Computed values

a Ge dangling bond (backed by two Ge and one O) near the interface of GeO2 on Ge(001), 0.9 Å into the Ge from interface 1, total charge 0, reaction: Ge• + H2 → Ge-H + H | RPBE + transition-state theory with a kT/h prefactor (remark: one path at one site in one model; the released atom ends up bonded, not free; not checked against measurements) | log10 of the zero-point-energy-corrected forward reaction frequency in Hz (s⁻¹) at 125 °C -3.6 | log10 of the zero-point-energy-corrected forward reaction frequency in Hz (s⁻¹) at 400 °C 3.4